First-principles data

We ran r²SCAN on Sn₅GeSe₆ [C2/m, monoclinic] and found that its formation enthalpy is -0.36 eV/atom.